Computed values

Crystal	Case	Functional	Remark	Result
m-HfO2(001) on a-SiO2	Hf atom (bonded to 6 O at 2.02 to 2.24 Å; 2.1 Å from the defect's centre; 4.0 Å into the monoclinic HfO2 from the interface) at an O vacancy (charge -1; spin moment 1 μB; 2.5 Å into the monoclinic HfO2 from the interface) in a stack	HSE06 ΔSCF	atoms' shifts narrowly missed their lab check; one small model of the interface; the mean of any spin-split line; includes a move of the unpaired electrons, which photoemission may not show; the frozen core made Hf's shifts 21% too large in test molecules	core-level Hf 4f binding-energy shift (relative to the mean line inside the monoclinic HfO2 without the defect) -1.72 eV
m-HfO2(010) between two W(110) contacts (5.6 extra O/nm²)	Hf atom (bonded to 6 O at 1.96 to 2.61 Å; 2.8 Å from the defect's centre; 2.8 Å into the monoclinic HfO2(010) from the electrode's outer plane) at an O vacancy (3.9 Å into the monoclinic HfO2(010) from the electrode's outer plane) in a stack	LAK ΔSCF on r²SCAN geometries	atoms' shifts narrowly missed their lab check; one small model of the interface; includes a wider rearrangement of the stack; a final state screened by an electron from the metal, up to 1 eV under the poorly screened one; the shift's zero is unsure by a few tenths of an eV; the frozen core made Hf's shifts 21% too large in test molecules	core-level Hf 4f binding-energy shift (relative to the mean line 3 to 5.5 Å from the metal in the monoclinic HfO2(010) without the defect) -0.98 eV